Computed values

r2SCAN with HSE06 band edges gives Mg vacancy in Cu2MgO4 in I41/a a number of unpaired electrons (q = +2) of 0.00, a number of unpaired electrons (q = -1) of 1 and a number of unpaired electrons (q = -2) of 0.00.
r2SCAN+U predicts that a neutral missing O atom in manganese(II) selenate in Pnma (under oxygen-rich conditions, 8d position at fractional coordinates 0.13, 0.05, 0.34) has a ΔM_tot of 0.0 μ_B.
DFT-HSE06 predicts that Ba at the Hf position next to Ba at the Hf position in monoclinic hafnium dioxide (remark: a lower state of Ba_Hf–Ba_Hf(+1) may be missing) has a μ_spin(q = +1) of 1 μ_B.
DFT-HSE06 predicts that Sn at the Si position next to C at the Si position in alpha-quartz silicon dioxide in P3₂21 has a (1+/0) CTL above the VBM of 0.82 eV and a (1+/0) CTL below the CBM of 6.96 eV.
DFT-r2SCAN gives the (101̄) facet of Zn₂(BO₃)(OH) in P2₁ (top layer OH, then Zn) an E_CBM − E_SS (lowest unoccupied surface state) of 0.24 eV and a mean in-plane tensile surface stress of 2.4 N/m.
r2SCAN+U gives the (112̄0) facet of calcium nickel manganese oxide Ca₃NiMnO₆ in R3̄c (top layer 2 Ca, then 2 O) a sphere-integrated magnetic moment of the topmost nickel atoms of 1.65 μ_B and a sphere-integrated magnetic moment of the topmost manganese atoms of 2.56 μ_B.
r2SCAN+rVV10 gives the (001) facet of indium aluminum antimonide In₂AlSb₃ in I4̄m2 (top layer half a plane of In, then Sb and In and, on the other side, top layer half a plane of In, then Sb and Al) a surface energy averaged over both terminations of 0.73 J/m², an E_CBM − E_SS (lowest unoccupied surface state) of 0.12 eV and an azimuthally averaged mean surface stress (tensile > 0) of 0.5 N/m.
DFT-HSE06 predicts that Mg at the Si position in 4H-carborundum has a μ_spin(q = +1) of 3 μ_B, a μ_spin(q = 0) of 2 μ_B, a μ_spin(q = -1) of 1 μ_B and a μ_spin(q = -2) of 0 μ_B.
r2SCAN with HSE06 band edges gives N at the S position in AIS in R3̄m (growth conditions giving the lowest defect formation energy) a defect formation energy of the +1 charge state for E_F at the valence band edge of 4.09 eV, a defect formation energy of the 0 charge state for E_F at the valence band edge of 4.02 eV and a defect formation energy of the -1 charge state for E_F at the valence band edge of 4.04 eV.
DFT-HSE06 gives the (110) surface of Mg2NiO4 in Imma (ending in half a plane of Mg over MgNiO4, from the bulk band edges) a valence band maximum below the vacuum level of 6.49 eV.
DFT-HSE06 predicts that Ba on In's site in bixbyite In2O3 in Ia-3 (site 8a at 0 0 0) (remark: further charges may be stable) has a PL FWHM (300 K, electron capture, initial charge 0) of 0.63 eV.
DFT-r2SCAN gives the (001) facet of hafnium titanium nickel antimonide HfTi₂Ni₄Sb₄ in I4̄2m (top layer half a plane of Ni, then Sb, from the bulk band edges) a valence band maximum below the vacuum level of 4.51 eV.